With r2SCAN+rVV10, we obtain for cation–anion codoped Pca2₁ Hf0.5Zr0.5O2 (Ta on 12.5% of cation sites, N on 6.25% of anion sites) (stress-free, one quasi-random Hf14Zr14Ta4O60N4 cell) an ECN of Ta of 6.6, an average length of bonds to Ta of 2.070 Å, an ECN of Hf of 6.8, an average length of bonds to Hf of 2.133 Å, an ECN of Zr of 6.7 and an average length of bonds to Zr of 2.147 Å. Calculations on perovskite KTaO3 ((111) film at +2% biaxial strain, space group Cm) with r2SCAN+rVV10 (remark: not checked against measurements) yield an ECoN(Ta) of 5.9, a max. Ta displacement from ideal site of 0.08 Å and a max. O displacement from ideal site of 0.00 Å.